{"compound": "SiO2 on 4H-SiC(0001) and (000-1) (model 4)", "system": "C atom (bonded to 1 C at 1.61 Å and 3 Si at 1.89 to 1.94 Å; 1.3 Å from the defect's centre; 1.2 Å into the 4H-SiC from the interface at the Si face (0001) of 4H-SiC) at a regular C-C bond with added 2 H (charge 0; 0.6 Å into the 4H-SiC from the interface at the Si face (0001) of 4H-SiC) in a stack", "method": "HSE06 ΔSCF", "remark": "atoms' shifts narrowly missed their lab check; one small model of the interface; the named bond stays whole, and another breaks", "core-level C 1s binding-energy shift (relative to the mean line inside the 4H-SiC without the defect) [eV]": 0.73}
{"compound": "low-density amorphous InGaZnO4 (5.24 g/cm³)", "system": "O atom (neighbours Ga at 1.85 Å (which has 4 O), In at 2.02 Å (5 O), In at 2.08 Å (5 O)), non-defective cell, melt-quench realization 6, spectrum broadened by 1 eV, photon energies calibrated using the experimental ZnO peak", "method": "r2SCAN with half a core hole", "remark": "such values missed their lab check; a learned potential made the glass", "onset of the O K-edge absorption (where the cross-section reaches 0.25 Mb) [eV]": 531.75, "centroid of the O K-edge absorption (over 528 to 548 eV) [eV]": 538.86, "peak energy of the O K-edge absorption (1st of 2 peaks) [eV]": 533.1, "peak energy of the O K-edge absorption (2nd of 2 peaks) [eV]": 538.8}
{"compound": "a single Zn adatom on Ag(111)", "method": "r2SCAN+rVV10", "distance to the nearest Ag atom (at its lowest site) [Å]": 2.61, "height above the clean surface's outermost atom (at its lowest site) [Å]": 1.96, "Bader charge (at its lowest site) [e]": 0.19, "magnitude of its Hirshfeld spin moment (at its lowest site) [μB]": 0.00, "energy in the hcp hollow less that in the fcc hollow [eV]": 0.003}
{"compound": "(111) face of bare platinum", "system": "ordered monolayer of the carboxylic acid C7HF5O2 (R-COOH → RCOO* + ½ H2, R = pentafluorophenyl), 3 molecules per square nanometre, with 1 in the computational cell", "method": "r2SCAN+rVV10 on rev-vdW-DF2 geometries", "remark": "not checked against measurements", "reaction energy per molecule (from the uncoated surface and the gas, negative if favourable) [eV]": -0.78, "work function of the uncoated surface [eV]": 5.84}
{"compound": "aqueous cleavage of the Zn-O bond of Zn(OH)(H2O)2-OZn(OH)(H2O)2 (a cluster model of an oxide of In, Ga, Zn or Sn, such as IGZO or ITO) by acid hydrolysis with H3O⁺", "system": "hydrolytic pathway, 1 M etchant, 3 added explicit waters", "method": "r2SCAN-D4/SMD//B3LYP-D4", "remark": "this method missed its lab check; the metal has fewer neighbors than in many solids, so may react far more easily than its film; the metal may hold too few waters; ωB97M-V's barriers on metals are below measured ones; forms with a further bridge, which can be much lower, were left out", "Gibbs energy barrier at 25 °C (largest rise from the reactants or any minimum reached first) [kJ/mol]": 33.0, "log10 of the Eyring rate per bond in s⁻¹ (25 °C, 1 mol/L of etchant)": 7.0}
{"compound": "(001)-oriented polar orthorhombic Hf0.5Zr0.5O2 film (space group Pca2_1) between two short-circuited RuAl(110) electrodes", "system": "8 cation planes thick, ordered alloy, CsCl-type RuAl strained to fit the film, abrupt single-domain model, polarization counted from cubic fluorite, with 1/2 H added for each outermost cation at its top interface, at the bottom electrode", "method": "r2SCAN+rVV10", "remark": "this method missed its lab check; includes any change in the interface's bonding", "change in the electron barrier on polarization switching (pointing away from the electrode minus toward it) [eV]": -0.06, "effective screening length [Å]": -0.004}
{"compound": "MoSi2", "space_group": "I4/mmm, #139", "system": "freestanding 1.19 nm (101) film, 12 atomic planes, both sides ending in Si 0.99 Å above the adjacent Mo plane as cut, ordered Cl overlayer adsorbed on the upper side at 7.4 atoms nm⁻², current in the [1-1-1] direction at 300 K", "method": "PBEsol on rescaled r2SCAN geometries", "remark": "not checked against measurements; the adsorbed atoms are so close that they probably repel and overlap", "ballistic conductance per width [G₀/nm]": 3.50, "ballistic conductance per cross-sectional area [×10¹⁵ S/m²]": 0.230, "ratio to the bulk's ballistic conductance per area": 1.48, "ratio to the bulk's conductivity (at the same constant relaxation time)": 0.799, "ratio to the clean film's ballistic conductance (along the same crystal direction)": 0.554}
{"compound": "ZrHfO4", "space_group": "Pc, #7", "system": "Y_Hf–Al_Hf pair, polar orthorhombic phase, Hf and Zr in alternate (001) planes, charge -1, spin 1/2, about C1 symmetry, nucleus: O with 1 Zr at 2.06 Å, 1 Hf at 2.10 Å and 1 Y at 2.14 Å, 2.92 Å from the atom with the most spin", "method": "HSE06", "remark": "this charge is never the stable one", "isotropic ¹⁷O hyperfine coupling a [MHz]": -4.06, "axial ¹⁷O hyperfine coupling b (A∥ = a + 2b) [MHz]": -3.54, "quadrupole coupling eQVzz/h of ¹⁷O [MHz]": 1.45, "field-gradient asymmetry η": 0.84, "net spin on the atom (in its Voronoi cell) [electrons]": 0.019, "net s spin on the atom (in its PAW sphere) [electrons]": 0.001}
{"compound": "Mn-doped Si3Ge (P-4m2, 2.08% of Si sites substituted, 7.5×10²⁰ cm⁻³)", "system": "ordered alloy, neutral dopants (periodic supercell), site neighbored by 2 Si and 2 Ge, pristine r2SCAN lattice, site symmetry mm2, spin-orbit coupling excluded", "method": "r²SCAN", "remark": "not checked against measurements; another form is close in energy, and other methods may prefer it; its carriers are neither clearly free nor bound", "energy of the conduction valley at 0.33 of the way from Γ to Z relative to the band edge (undoped host) [eV]": 0.189}
{"compound": "oxygen vacancy in amorphous In–Al–O (In:Al = 2:1)", "system": "mean value over the sites", "method": "HSE06 (relaxed in HSE06)", "remark": "a learned potential made the glass; not checked against measurements", "lowest single-hop barrier (charge +2, the vacancy moves) [eV]": 0.59}
{"compound": "conversion of [HfF4(H2O)4] to [HfF5(H2O)2]⁻ in water by uptake of one F⁻ ion and loss of 2 H2O", "method": "ωB97M-V/SMD//B3LYP-D4 with 12 explicit outer waters plus a DLPNO-CCSD(T) correction found without them", "remark": "the same calculation in ωB97M-V/SMD missed its lab check; the method's mean absolute error on like measurements is 2.3 log units", "log10 of the binding constant at 25 °C": 7.6}
{"compound": "β-Si3N4", "space_group": "P6_3/m, #176", "system": "point defect Pd_Si, charge -3, spin 1/2, about C1 symmetry, nucleus: N with 2 Si at 1.65 Å and 1 Pd at 2.13 Å, 2.13 Å from the atom with the most spin", "method": "PBEsol on HSE06 geometries", "isotropic ¹⁴N hyperfine coupling a [MHz]": 46.9, "axial ¹⁴N hyperfine coupling b (A∥ = a + 2b) [MHz]": 7.96, "quadrupole coupling eQVzz/h of ¹⁴N [MHz]": -2.06, "net spin on the atom (in its Voronoi cell) [electrons]": 0.170}
{"compound": "HF-covered hexagonal La2O3(0001) (11.6 HF per nm², starting from the bare surface)", "system": "1.20 nm² surface cell", "method": "r2SCAN+rVV10", "remark": "a rebuilt layer, which a real surface needn't reach; from a provisional projection", "mean F-La ICOHP (added F bonded to 4 La, with at least one of those over 0.6 Å above it) [eV]": -2.28, "mean F-La bond order ICOBI (added F bonded to 4 La, with at least one of those over 0.6 Å above it)": 0.24}
{"compound": "amorphous TiSi2O6 network", "system": "reaction Si-O + NH3 → Si-NH2 + H-O of one molecule with one Si-O bond, final state for a typical Si–O bond (1.6 Å), Si coordinated by 4 O, leaving O coordinated by 1 Si and 2 Ti, angles to the bond 100° and 151°", "method": "r2SCAN+rVV10", "remark": "a learned potential made the glass; other bonds change too; the attacked bond doesn't fully break", "Bader charge of the attacked Si [e]": 3.22, "Bader charge of the leaving O [e]": -1.40, "Bader charge of the molecule's N [e]": -1.57, "Bader charge of the transferred H [e]": 0.63}
{"compound": "an O vacancy in amorphous In-Si-Zn oxide (In:Si:Zn = 3:1:2)", "system": "mean over 3 sites with 2 In + 1 Zn around the O site, Fermi level at the conduction band minimum, against ½O2", "method": "HSE06", "remark": "a learned potential made the glass; not checked against measurements", "formation energy (charge +2) [eV]": 2.71}
{"compound": "CH2CH on Al-terminated NiAl(100)", "method": "optB88-vdW//rev-vdW-DF2", "remark": "the same calculation in rev-vdW-DF2 missed its lab check", "formation energy (against CH4(g) and H2(g)) [eV]": 1.12}
{"compound": "reaction H2* → 2 H* on Al/Rh-terminated RhAl(110) precovered with 8.9 CH3 per nm²", "system": "surface cell area 1.01 nm²", "method": "r2SCAN+rVV10//rev-vdW-DF2", "remark": "not checked against measurements", "reaction energy (each species adsorbed separately) [eV]": -0.47}
{"compound": "wurtzite Al0.67Sc0.33N with P on 4.17% of the anion sites", "system": "stress-free, one quasi-random Al32Sc16P2N46 cell, lowest unconstrained path found for polarization reversal in 48 formula units", "method": "r²SCAN", "remark": "not checked against measurements", "switching barrier [meV per formula unit]": 58.6}
{"compound": "amorphous In-Zn oxide (In:Zn = 2:1)", "system": "O atom (bonded to 2 In and 2 Zn; 2.87 Å from the defect) at an O vacancy holding one H (charge -1; as H on metal; the missing O was bonded to 3 In; nearest metals In at 1.9 Å, In at 2.0 Å, In at 2.7 Å, Zn at 3.0 Å and Zn at 3.1 Å)", "method": "r²SCAN", "remark": "such values missed their lab check; a learned potential made the glass; it may ionize in a larger cell; metals trap two of the electrons, and in HSE06 such forms are almost never as stable as charge +1", "quadrupole coupling C_Q of ¹⁷O [MHz]": 3.23, "field-gradient asymmetry η": 0.58}
{"compound": "interstitial O near the interface of Al2O3 on cation-terminated In0.5Ga0.5As(001)", "system": "0.8 Å into the In0.5Ga0.5As from interface 2, the lower cation-terminated (001) face of In0.5Ga0.5As against Al2O3, bonded to 1 As + 1 In at charge 0, bonded to 1 Ga + 2 In at charge -2", "method": "HSE06", "remark": "one site in one model; one charge is only metastable; this method missed its lab check", "transition level above valence band of In0.5Ga0.5As (0/-1) [eV]": 1.78, "transition level below conduction band of In0.5Ga0.5As (0/-1) [eV]": -1.26, "transition level above valence band of amorphous Al2O3 (0/-1) [eV]": 3.70, "transition level below conduction band of amorphous Al2O3 (0/-1) [eV]": 1.73, "transition level above valence band of In0.5Ga0.5As (0/-2) [eV]": 0.82, "transition level below conduction band of In0.5Ga0.5As (0/-2) [eV]": -0.30}
{"compound": "wurtzite InN", "system": "point defect Au_In", "method": "r²SCAN", "remark": "the spin is unsure", "unpaired electrons (charge +2)": 0.0, "unpaired electrons (charge +1)": 3, "local moment on the Au atom (charge +1, in its PAW sphere) [μB]": 0.73}
{"compound": "polar orthorhombic (Pca21) HfO2 with La on 6.25% of the cation sites and compensating vacancies on 1.56% of the O sites", "system": "(111) film at -2% biaxial strain, one quasi-random Hf30La2O63 cell, lowest unconstrained path found for polarization reversal in 32 formula units", "method": "r2SCAN+rVV10", "volume per cation site (at the transition state) [Å³]": 32.77, "calculated band gap (at the transition state) [eV]": 4.2}
{"compound": "silicon-rich amorphous SiN:H network in which H makes up 13% of the atoms (Si52N56H16 cell)", "system": "one H2 molecule, at one cell's bottleneck, in a ring of 9 Si and 5 N atoms, centred 1.3 Å from the nearest atom of the undisturbed glass, closest contact H to H 1.91 Å, at the transition state", "method": "r2SCAN+rVV10", "remark": "the glass is a bond-switching model", "harmonic wavenumber of the guest with the glass held still (highest mode) [cm-1]": 4300, "harmonic wavenumber of the guest with the glass held still (2nd highest mode) [cm-1]": 880, "harmonic wavenumber of the guest with the glass held still (3rd highest mode) [cm-1]": 700, "harmonic wavenumber of the guest with the glass held still (4th highest mode) [cm-1]": 480, "harmonic wavenumber of the guest with the glass held still (5th highest mode) [cm-1]": 430}
{"compound": "a-InGaZnO (In:Ga:Zn = 1:3:6)", "system": "H atom (neighbours Ga at 1.60 Å (which has 4 O), Zn at 1.84 Å (4 O); nearest O at 2.32 and 2.49 Å) at an O vacancy with one H 3.7 Å away (charge -1; as H on metal; the missing O was bonded to 1 Ga and 3 Zn; the metals nearest to the vacant site are Ga at 1.3 Å, Ga at 1.7 Å, Zn at 2.3 Å, Zn at 3.3 Å and Zn at 3.4 Å)", "method": "LAK on r2SCAN geometries", "remark": "such values missed their lab check, which had only other elements; a learned potential made the glass; metals trap two of the electrons, and in HSE06 such forms are almost never as stable as charge +1", "quadrupole coupling C_Q of ²H [MHz]": 0.060, "field-gradient asymmetry η": 0.56}